Computed values

crystal  symmetry  system  functional  V/N [Å³/atom]
W3S8O  Cmmm  at 4 GPa  MACE-MPA-0 (machine-learned potential)  23.9
TlGeSbBr6  P312  -  PET-OMat-S (machine-learned potential)  38.1
TiGeSi2O8  Immm  -  optB88-vdW  9.1
CoIrTa  P6_3/mmc  -  r²SCAN  13.8
CaIrPtO6  P312  -  r²SCAN+rVV10  12.7
Ga2Ag2SrBa  P-3m1  -  MACE-MPA-0 (machine-learned potential)  28.3
Mo3W2Ta  P4/mmm  -  HSE06  15.9
In2GaB2As5  Cm  -  HSE06  20.6